DFT results

Within harmonic transition-state theory on RPBE//rev-vdW-DF2, the reaction Al(CH3)3Cl* → Al(CH3)2Cl* + CH3* on Ru(0001) (remark: a bond is so stretched that an adsorbate may be little more than its pieces; the path may not begin at the reactant's pose; only an estimate, as no saddle converged; further bonds break past the saddle) is found to have a lg(k_fwd/s⁻¹) at 200 °C of 1.4, a lg(k_fwd/s⁻¹) at 300 °C of 3.5 and a lg(k_fwd/s⁻¹) at 400 °C of 5.0.
the dissociation of adsorbed MoOF3 into adsorbed MoOF2 and F on Mo(321) was studied in harmonic transition-state theory on RPBE//rev-vdW-DF2, where its lg(k_fwd/s⁻¹) at 200 °C equals 13.0, its lg(k_fwd/s⁻¹) at 300 °C equals 13.1, its lg(k_fwd/s⁻¹) at 400 °C equals 13.1 and its log10 of the reverse rate constant in s⁻¹ at 300 °C, per site at unit coverages equals 4.3.
Within harmonic transition-state theory on RPBE//rev-vdW-DF2, the reaction Rh(acac)(CO)2* → Rh(CH3C(O)CHC(CH2)O)(CO)2* + H* on Rh(111) (acac: acetylacetonate) is found to have a lg(k_fwd/s⁻¹) at 200 °C of 9.7, a lg(k_fwd/s⁻¹) at 300 °C of 10.3, a lg(k_fwd/s⁻¹) at 400 °C of 10.7, a log10 of the reverse rate constant in s⁻¹ at 300 °C, per site at unit coverages of 7.0 and a log10 of the reactive sticking coefficient at 300 °C of -3.3.
Within harmonic transition-state theory on rev-vdW-DF2, the reaction N2H4* → NH2NH* + H* on Ir(111) precovered with 7.8 F per nm² (1.03 nm² cell) (remark: this method missed its lab check on clean surfaces' barriers; the barrier may be too high, as the path starts above the reactants' lowest state) is found to have a lg(k_fwd/s⁻¹) at 200 °C of -2.5, a lg(k_fwd/s⁻¹) at 300 °C of 0.3, a lg(k_fwd/s⁻¹) at 400 °C of 2.2 and a log10 of the reverse rate constant in s⁻¹ at 300 °C, per site at unit coverages of 3.6.
the surface reaction CCHCHCHCC(ads) → CHCHCHCC(ads) + C(ads) on Mo/N-terminated β-Mo2N(001) was studied in harmonic transition-state theory on rev-vdW-DF2 (remark: this method missed its lab check on barriers), where its lg(k_fwd/s⁻¹) at 200 °C equals 4.1, its lg(k_fwd/s⁻¹) at 300 °C equals 5.6, its lg(k_fwd/s⁻¹) at 400 °C equals 6.6 and its log10 of the reverse rate constant in s⁻¹ at 300 °C, per site at unit coverages equals -0.2.
Within harmonic transition-state theory on optB88-vdW//rev-vdW-DF2, the surface reaction Ti(HI)NI3_ads → TiNI3_ads + HI_ads at the N/Ti-terminated (100) surface of TiN (remark: the same calculation in rev-vdW-DF2 missed its lab check on barriers; no saddle was found on the path) is found to have a lg(k_fwd/s⁻¹) at 200 °C of 11.7, a lg(k_fwd/s⁻¹) at 300 °C of 12.0, a lg(k_fwd/s⁻¹) at 400 °C of 12.3 and a log10 of the reverse rate constant in s⁻¹ at 300 °C, per site at unit coverages of 11.1.
the elementary step MoOCl2* + * → MoOCl* + Cl* on tetragonal MoSi2(112) with Si termination was studied in harmonic transition-state theory on rev-vdW-DF2 (remark: this method missed its lab check on barriers), where its lg(k_fwd/s⁻¹) at 200 °C equals 11.3, its lg(k_fwd/s⁻¹) at 300 °C equals 11.5, its lg(k_fwd/s⁻¹) at 400 °C equals 11.7 and its log10 of the reverse rate constant in s⁻¹ at 300 °C, per site at unit coverages equals 4.5.
Within harmonic transition-state theory on optB88-vdW//rev-vdW-DF2, the reaction Ti(CH3NCH2)* → Ti* + CH3NCH2* on Si-terminated C54-TiSi2(111) (remark: the same calculation in rev-vdW-DF2 missed its lab check on barriers; the saddle has no imaginary mode on a rigid slab; an earlier saddle may be higher) is found to have a lg(k_fwd/s⁻¹) at 200 °C of 2.8, a lg(k_fwd/s⁻¹) at 300 °C of 4.4, a lg(k_fwd/s⁻¹) at 400 °C of 5.5 and a log10 of the reverse rate constant in s⁻¹ at 300 °C, per site at unit coverages of 7.1.